Simulation summary

| Compound | Case | Functional | Remark | Relative polar displacement (film center/bulk, along P_bulk) [%] | Modulus of the in-plane polar displacement u_IP (cations relative to anions, slab centre) [Å] | Polar shift of the cation sublattice against the anion sublattice at the slab center, toward the positive face [Å] |
|---|---|---|---|---|---|---|
| free-standing (011) slab of polar orthorhombic (Pca21) HfO₂ with 8 cation layers | [001] polar axis, 1×2 in-plane cell, 1 OH⁻ per 74 Å² cell bound to the positive side, each balanced by one H⁺ bound to the negative side | r2SCAN+rVV10 | not checked against measurements | 88 | 0.210 | 0.147 |
| a free-standing (101) film of 8 cation layers cut from polar orthorhombic (Pca21) Hf0.5Zr0.5O2 | polar axis c, Hf and Zr in alternate planes, with 2 × (OH⁻ added on the positive face and H⁺ added on the negative face) per 37 Å² cell | r2SCAN+rVV10 | not checked against measurements; it may have no barrier to the lower form; only metastable | 192 | 0.378 | 0.406 |
| free-standing (011) slab of polar orthorhombic (Pca21) ZrO₂ with 8 cation layers | 38 Å² surface cell with 1 N on the positive face and 1 F on the negative, each in place of one O, polar along [001] | r2SCAN+rVV10 | not checked against measurements | 85 | 0.157 | 0.208 |